DFT results

Al₄Co₃(0001) (space group #166), slab: large by learned potential, on a structure that it relaxed and DFT didn't → adsorption energy of C by a learned potential, on a structure that it relaxed and DFT didn't 2.16 eV, adsorption energy of O by a learned potential, on a structure that it relaxed and DFT didn't -0.75 eV, adsorption energy of C less that of O by a learned potential, on a structure that it relaxed and DFT didn't 2.91 eV
hexagonal ReB₂(101̄0) (space group #194) by learned potential, on a structure that it relaxed and DFT didn't → adsorption energy of C by a learned potential, on a structure that it relaxed and DFT didn't 1.33 eV, adsorption energy of O by a learned potential, on a structure that it relaxed and DFT didn't -0.40 eV, adsorption energy of C less that of O by a learned potential, on a structure that it relaxed and DFT didn't 1.73 eV